DFT results

We ran r2SCAN-D4//ωB97X-D3(BJ) on the gas-phase dissociative electron attachment e⁻ + PMe2(OiPr) → PMe(OiPr)⁻ + CH3 (remark: not checked against measurements) and found that its thermodynamic energy threshold E<sub>thr</sub> at 0 K is 2.36 eV.